Calculations on Hf2TiSi3C6 (space group Cm) with HSEsol (remark: doubtful: it includes the strain energy of another functional's geometry) yield an energy of mixing from HfSiC2 and TiSiC2 in the R3m structure of -2.466 meV/atom.